Simulation summary

Calculations on As on N's site next to B on Ga's site in wurtzite GaN (P63mc) (charge +1, Cs symmetry, local vibrational mode: the 6th highest of 7, in a phonon gap) with r²SCAN (remark: its lab check passed, but had no case like this) yield a ν_harm of 401 cm^-1 and a harmonic LVM frequency for ¹⁰B instead of ¹¹B at the defect B site of 405 cm^-1.

Calculations on gaseous AsH(vinyl) (name: hydrido(vinyl)arsenic) with G0W0@ωB97X-D3(BJ)//ωB97X-D3(BJ) (remark: not checked against measurements) yield an ionization energy of occupied level 1, counted from the highest, degenerate levels grouped of 8.3 eV, an ionization energy of occupied level 2, counted from the highest, degenerate levels grouped of 10.2 eV, an ionization energy of occupied level 3, counted from the highest, degenerate levels grouped of 10.5 eV, an ionization energy of occupied level 4, counted from the highest, degenerate levels grouped of 10.7 eV, an ionization energy of occupied level 5, counted from the highest, degenerate levels grouped of 11.3 eV and an ionization energy of occupied level 6, counted from the highest, degenerate levels grouped of 12.2 eV.

Calculations on one phosphorus atom on suspended defect-free monolayer 1H-MoS₂ with HSE06-D3(BJ) on r2SCAN+rVV10 geometries (remark: r2SCAN+rVV10 missed the one such barrier measured; the atom probably desorbs more easily than it passes; partly strain, at r2SCAN+rVV10's lattice constant) yield a permeation barrier across the sheet relative to the landing site of 2.34 eV.

With LAK on r2SCAN geometries, we obtain for R3m InGaZnO₄ with Se substituted for 1.56% of the O atoms (7.7×10²⁰ cm⁻³) (crystal with Ga and Zn in separate layers, periodic array of neutral dopants, site beside 1 Ga and 3 Zn, at the undoped r2SCAN lattice, site symmetry 3m, no spin-orbit coupling) (remark: not checked against measurements; another form is close in energy, and other methods may prefer it) a host-core-aligned shift of the conduction band minimum (CBM) with doping of 0.058 eV, a remaining spectral weight at the bottom of the conduction band of 98 % and an atom-projected weight of Se at the conduction band edge EC of 0.7 %.

With G0W0@ωB97X-D3(BJ)//ωB97X-D3(BJ), we obtain for gaseous GaH(OiPr) (name: hydrido(isopropoxo)gallium) (remark: not checked against measurements) an ionization energy of occupied level 19, counted from the highest, degenerate levels grouped of 26.3 eV and an ionization energy of occupied level 20, counted from the highest, degenerate levels grouped of 30.2 eV.

Calculations on the band of the bend of OH bonded to Si (mixed with the Si-O stretch of OH bonded to Si; the lower in wavenumber of 2 such; 2 modes per cell) at the reacting site after the step Hf-O-H* + AlMe3 → Hf-O-AlMe2* + CH4 (earlier: HfCl4 binds at O-H and loses Cl as HCl, then H2O replaces the grafted group's Cl with OH, releasing HCl (three times)) on (101)-oriented alpha-cristobalite SiO₂ with 4.9 Q3 Si-OH surface sites per nm² (1.6 nm² cell) with rev-vdW-DF2 (remark: such values missed their lab check in r2SCAN+rVV10; the product may have lower forms) yield a harmonic vibrational frequency (intensity-weighted average) of 873 cm^-1.

Calculations on boundary diffusion of Mo in hcp Ru along the (101̄1)[12̄10] symmetric tilt boundary with r²SCAN (remark: this method missed its lab check) yield a segregation energy, E_seg, with respect to the most stable bulk site in Ru (negative for attraction) of -0.23 eV.

With HSE, we obtain for amorphous In2O3 (in cells of 150 atoms) (remark: a learned potential made the glass; not checked against measurements) a mean m*e (electron effective mass) of 0.202 mₑ.

With ωB97M(2) with measured sublimation enthalpies, we obtain for W(CH₃)₆(g) + 3 N₂H₄(g) → W(s) + 6 HCN(g) + 12 H₂(g) (remark: the same calculation in ωB97M-V missed its lab check) a ΔHr at 298 K of 3.23 eV.

With PBEsol + Landauer transport, we obtain for Cu substituting for Ni at the (101) twin boundary in MnP-type NiSi (0.99 solute atoms per nm²) (remark: the same calculation in r2SCAN missed its lab check on pure metals' clean boundaries; a lower structure may exist; may not be converged) a change in specific resistance relative to the clean grain boundary of -0.33 fΩ m², a RA of 1.27 fΩ m², a 1 − T̄ (T̄ = mean electron transmission probability) of 44.6 % and a Landauer conductance per unit area of 0.3500 ×10¹⁵ S/m².

With r2SCAN on r2SCAN+rVV10 geometries, we obtain for a surface O atom (bonded to 3 Zr, and to Si of the adsorbate; 1.1 Å below the adsorbate-free surface's top heavy atom) beside intact adsorbed SiH2(NHtBu)2 on hydroxylated m-ZrO₂(1̄11) slab with 4.5 bridge-bonded OH per nm² of surface (coverage 0.75 per nm²) (remark: a bond of the surface opens) a Q_Bader of O (ground state) of -1.51 e and a Bader charge on O in the core-hole state, including the charge of the hole of -0.92 e.

With HSE06 ΔSCF, we obtain for a Si atom (bonded to 4 O at 1.59 to 1.71 Å; 2.3 Å from the defect's centre; 1.5 Å into the amorphous SiO2 from the interface) at interstitial H (charge +1; 3.3 Å into the amorphous SiO2 from the interface) in a stack of monoclinic HfO2(001) on amorphous SiO2 (remark: atoms' shifts narrowly missed their lab check; one small model of the interface; the frozen core made Si's shifts 12% too large in test molecules) a Si 2p XPS peak shift toward higher binding energy from the average position inside the amorphous SiO₂ before the defect is introduced of 0.92 eV.

With GGA-PBEsol, we obtain for antipolar orthorhombic Pbca ZrO₂ with a beryllium cation fraction of 3.12% and a compensating oxygen-vacancy concentration of 1.56% of O sites (clamped to the polar phase's (001) plane at -2% biaxial strain, in its own lowest orientation, one quasi-random Zr31BeO63 cell) (remark: not checked against measurements) a shortest edge length of the pseudo-cubic unit cell of 4.967 Å, an intermediate axis length of the pseudocubic unit cell of 5.148 Å and a pseudocubic long-axis length of 5.252 Å.

With HSE, we obtain for the Mg(Ga)–Mg(Ga) center in β-gallia (C2/m, #12) (charge +1, spin 3/2, on the Ga site with 6 O at a mean 2.00 Å and the Ga site with 6 O at a mean 2.00 Å, about C1 symmetry, nucleus: O with 2 Ga at 1.91 to 2.12 Å and 1 Mg at 2.15 Å, with the most spin) a ¹⁷O A_iso of -17.2 MHz, a ¹⁷O anisotropic hfi parameter (A∥ − a)/2 of -43.4 MHz, a ¹⁷O quadrupolar coupling constant CQ of -14.2 MHz, a nuclear quadrupole coupling asymmetry η of 0.40, a Voronoi spin population of the atom of 0.885 electrons and a PAW-sphere s spin population of the atom of 0.013 electrons.

Calculations on an O atom (of a hydroxyl; neighbours Ga at 1.96 Å (which has 5 O), In at 2.18 Å (6 O), In at 2.60 Å (4 O); H at 0.979 Å; 0.98 Å from the defect) at interstitial H (charge -1; as a hydroxyl; nearest metals Ga at 2.5 Å, In at 2.7 Å, Ga at 3.1 Å, In at 3.2 Å and Ga at 3.2 Å) in amorphous In-Ga oxide (In:Ga = 1:2) with r²SCAN (remark: not checked against measurements; a learned potential made the glass; the structure isn't a minimum in HSE06; metals trap two of the electrons, and in HSE06 such forms are almost never as stable as charge +1; includes a lasting rearrangement of the glass; without the cell's charged background, about 0.2 eV higher per unit of positive charge; with the core hole its sign may differ) yield an initial-state oxygen 1s core-electron binding energy minus its mean value in the film without defects of 0.25 eV and an initial-state O 1s core-level binding energy shift relative to the same atom in the defect-free structure of 0.48 eV.

With r2SCAN on HSE06 geometries, we obtain for the Si(B)–Si(B) center in c-boron nitride (charge +1, spin 1/2, about C2v symmetry, nucleus: B with 4 N at 1.53 to 1.58 Å, 2.55 Å from the atom with the most spin, mean of 2 alike) a ¹¹B nuclear quadrupole coupling eQV_zz/h of -0.53 MHz and a Voronoi spin population of the atom of 0.034 electrons.

Calculations on Mn segregated at the Σ3 (111)[11̄0] symmetric tilt grain boundary in fcc Ir (one solute atom per 0.77 nm²) with r²SCAN (remark: only its sign was checked against measurements) yield a change in Griffith work of interfacial separation per solute atom (Rice-Wang, negative if embrittling), solute at the energetically preferred site on either fracture surface of -0.18 eV and a work of separation with solute minus that without, per area (solute at the most stable site of either fracture surface) of -0.04 J m⁻².

Calculations on an O atom (bonded to 2 In and 2 Zn; 2.75 Å from the defect) at an O vacancy (charge +2; the missing O was bonded to 4 In; nearest metals In at 2.3 Å, In at 2.4 Å, In at 2.4 Å, Zn at 2.8 Å and In at 3.3 Å) in amorphous In-Ga-Zn oxide (In:Ga:Zn = 1:1:2) with HSE06 on r2SCAN geometries (remark: such values missed their lab check; a learned potential made the glass; includes a lasting rearrangement of the glass) yield an electric quadrupole coupling constant C_Q of the O-17 nucleus of 2.90 MHz.

With r2SCAN+rVV10, we obtain for the reaction O-H* + Ta(NMe2)5 → O-Ta(NMe2)4* + HNMe2 (first ligand exchange) on amorphous InGaZnO₄ surface with an OH density of 6.9 nm⁻² (1.16 nm² cell) (remark: this method missed its lab check on barriers; a barrierless path may exist; crowded by its periodic images; one patch of a glass that a learned potential made; the saddle may be that of another motion) an energy barrier measured from an intermediate of 0.29 eV and a transition-state energy relative to the separated reactants of -1.67 eV.

Calculations on a regular Si-Si bond with added 2 F near the interface of SiO2 on relaxed Si0.5Ge0.5(001) (0.7 Å into the Si0.5Ge0.5 from interface 2) with HSE (remark: one site in one model) yield a net spin magnetic moment in charge state +2 of 0.00 Bohr magnetons.

Calculations on a Sb-substituted Si dangling bond back-bonded to two C and one N near the interface between nitrided SiO2 and 4H-SiC(11-20) (0.7 Å on the 4H-SiC side of interface 1) with HSE (remark: one site in one model; shallow levels aren't counted) yield a most stable charge state from the VBM to the CBM of 4H-SiC of 0.00 e.

Calculations on an ordered monolayer of the carboxylic acid C11H5F17O2 (R-COOH → RCOO* + H*, R = 1H,1H,2H,2H-perfluorodecyl, H* on a surface anion) on adsorbate-free MgO(100) (2.84 molecules per nm², 1 per cell) with BEEF-vdW on rev-vdW-DF2 geometries (remark: this kind of calculation missed its lab check; such changes were mostly too negative) yield a work function shift ΔΦ on coating (vacuum-level step, excluding band bending) of 2.19 eV.

Calculations on gaseous CoO(OH)2 (name: dihydroxooxocobalt) with binary-encounter-Bethe (BEB) theory on Hartree-Fock orbitals with an ωB97M-V threshold (remark: not checked against measurements; its ionization threshold is unsure; Hartree-Fock's electronic state differs from DFT's, so it's rougher) yield an electron-impact total ionization cross section (TICS) at 12 eV of 0.0241 Å².

With r²SCAN, we obtain for an O atom (bonded to 4 Zn; 2.85 Å from the defect) at an O vacancy holding one H (charge +1; as H on metal; the missing O was bonded to 1 Ga and 3 Zn; nearest metals Zn at 1.9 Å, Ga at 2.0 Å, Zn at 2.0 Å, Zn at 2.4 Å and Zn at 3.1 Å) in a-Ga-Zn-O (cation ratio Ga:Zn = 1:5) (remark: such values missed their lab check; a learned potential made the glass; the sign means little, as η is near 1) an electric quadrupole coupling constant C_Q of the O-17 nucleus of -3.22 MHz and an asymmetry parameter of the nuclear quadrupole interaction of 0.90.